Q: What does MS2 give for the point defect Hg(Al) in ordered Ga0.5Al0.5P0.5As0.5 [Pmm2] (site fraction 1/8)?
A: The calculated largest gap near E_F is 1.322 eV and the calculated E_gap (HOMO-LUMO) is 0.000 eV.

Task: estimate the PBEsol result for vanadium substituting for Ir in CrIr3 [Pm-3m] (site fraction 1/24).
Answer: substitutional energy -0.26 eV

Task: estimate the HISS result for SrPd2Au4 [I4/mmm].
Answer: density of states N(E) averaged over approximately E_F ± 0.2 eV 0.225 states/eV per atom

Task: estimate the HSE06 result for Ge2Si5C [P3m1].
Answer: density of states N(E) averaged over approximately E_F ± 0.4 eV 0.034 states/eV per atom

Q: What does vdW-DF3-opt2 give for a Ta2Nb5(0001) slab [R-3m] (6.6 Å thick film)?
A: The electron work function is 3.98 eV.

Q: What does r2SCAN give for Y15PbN16 [Im-3m] (remark: doubtful)?
A: The max. atomic spin moment m_s is 0.171 Bohr magnetons.

Q: What does PBEsol give for the point defect Ag(Cu) (site 2 of 5) in SrZrCu10 [Pmmm] (site fraction 1/20)?
A: The substitutional energy is -0.06 eV.

Task: estimate the PBEsol result for the point defect Ge(Ga) in Mn2CoGa [F-43m] (site fraction 1/8) (remark: doubtful).
Answer: density of states N(E) averaged over approximately E_F ± 0.4 eV 0.542 states/eV per atom, spin polarization ratio near the Fermi energy 53.79 %, total spin moment per cell 17.07 Bohr magnetons and max. atomic spin moment m_s 2.500 Bohr magnetons